| crystal | system | theory | remark | result |
|---|---|---|---|---|
| W_4 on Si(111) terminated with 1 ML CH3, counted as one CH3 per top Si atom | lowest-energy structure found, unreacted with the surface | r2SCAN+rVV10 | this method missed its lab check; may include a change of the surface itself; rests on an intact structure that is metastable against reacting with the surface; the program warned about an electronic state | energy to remove one atom from the cluster as an isolated adatom 5.15 eV |
| 6-atom Cu cluster on bare Si0.5Ge0.5(100), with buckled dimers (p(2×2)) | lowest-energy structure found, unreacted with the surface | r2SCAN+rVV10 | this method missed its lab check; an atom lies within the surface; rests on an intact structure that is metastable against reacting with the surface | energy to remove one atom from the cluster as an isolated adatom 0.59 eV |
| cluster of 4 Sn atoms on adsorbate-free tetragonal W2N(001) isostructural with β-Mo2N | lowest-energy structure found, unreacted with the surface | PBEsol | the same calculation in r2SCAN+rVV10 missed its lab check; the program warned about an electronic state; the surface is metastable, as it has a lower form | energy to remove one atom from the cluster as an isolated adatom -0.14 eV; cohesive energy per atom of the adsorbed cluster, including its bonding to the surface, vs. free atoms (positive = bound) 4.69 eV |
| Au5 cluster adsorbed on clean ZrN(100) | lowest-energy structure found, unreacted with the surface | r2SCAN+rVV10 | this method missed its lab check; a larger cell may hold a lower, longer shape; the program warned about an electronic state | energy to remove one atom from the cluster as an isolated adatom -0.02 eV |
| a 5-atom Ru cluster on Ru(0001) | lowest form found, unreacted with the surface | PBEsol | the same calculation in r2SCAN+rVV10 missed its lab check; a larger cell may hold a lower, longer shape | energy to remove one atom from the cluster as an isolated adatom 1.02 eV |
| 4-atom Mo cluster on hydroxylated monoclinic HfO2(-111), with 2.3 terminal OH and 2.3 bridging OH per nm² | lowest-energy structure found, unreacted with the surface | rev-vdW-DF2 | the same calculation in r2SCAN+rVV10 missed its lab check; may include a change of the surface itself; rests on an intact structure that is metastable against reacting with the surface | energy to remove one atom from the cluster as an isolated adatom 3.37 eV |
| 3-atom iridium cluster on the α-cristobalite SiO2(101) surface functionalized with 4.9 NH2 groups per nm² | lowest-energy structure found, unreacted with the surface | r2SCAN+rVV10 | this method missed its lab check; may include a change of the surface itself; rests on an intact structure that is metastable against reacting with the surface; the surface is metastable, as it has a lower form | energy to remove one atom from the cluster as an isolated adatom 1.97 eV |
| 5-atom W cluster on hydroxylated α-Al2O3(0001), with 15.3 bridging OH per nm² | lowest-energy structure found, unreacted with the surface | rev-vdW-DF2 | the same calculation in r2SCAN+rVV10 missed its lab check; may include a change of the surface itself; rests on an intact structure that is metastable against reacting with the surface | energy to remove one atom from the cluster as an isolated adatom 5.92 eV |
| a 4-atom Mg cluster on W(110) | lowest form found, unreacted with the surface | r2SCAN+rVV10 | this method missed its lab check; the program warned about an electronic state | energy to remove one atom from the cluster as an isolated adatom 0.05 eV |
| Ti3 cluster adsorbed on clean AlN(10-10) | lowest-energy structure found, unreacted with the surface | r2SCAN+rVV10 | this method missed its lab check; a much lower form may have been missed; its magnetic state differs between methods; the flat form isn't level | energy to remove one atom from the cluster as an isolated adatom 1.11 eV |
| a 3-atom Rh cluster on bare α-MoO3(010) | lowest form found, unreacted with the surface | PBEsol | the same calculation in r2SCAN+rVV10 missed its lab check; an atom lies within the surface | energy to remove one atom from the cluster as an isolated adatom 0.56 eV |
| Co_6 on clean β-Mo2N(001) | lowest-energy structure found, unreacted with the surface | RPBE | the same calculation in r2SCAN+rVV10 missed its lab check; rests on an intact structure that is metastable against reacting with the surface; a cluster changed between flat and heaped in this method; the flat form isn't level | energy to remove one atom from the cluster as an isolated adatom 0.51 eV; energy to split into supported clusters of 4 and 2 atoms 0.83 eV; energy to split into supported clusters of 3 and 3 atoms 0.83 eV |
| Ag_3 on clean Ge(100)-p(2×2) with buckled dimers | lowest-energy structure found, unreacted with the surface | r2SCAN+rVV10 | this method missed its lab check; may include a change of the surface itself; an atom lies within the surface | energy to remove one atom from the cluster as an isolated adatom 0.37 eV |
| Ta_5 on single-layer WS2 | lowest-energy structure found, unreacted with the surface | PBEsol | the same calculation in r2SCAN+rVV10 missed its lab check; rests on an intact structure that is metastable against reacting with the surface | energy to remove one atom from the cluster as an isolated adatom 4.07 eV |
| a 4-atom Ti cluster on monolayer WSe2 | lowest form found, unreacted with the surface | PBEsol | the same calculation in r2SCAN+rVV10 missed its lab check; rests on an intact structure that is metastable against reacting with the surface | energy to remove one atom from the cluster as an isolated adatom 1.55 eV |
| a 5-atom Ir cluster on monolayer MoTe2 | lowest form found, unreacted with the surface | PBEsol | the same calculation in r2SCAN+rVV10 missed its lab check; rests on an intact structure that is metastable against reacting with the surface | energy to remove one atom from the cluster as an isolated adatom 1.81 eV; energy to split into supported clusters of 3 and 2 atoms 3.61 eV |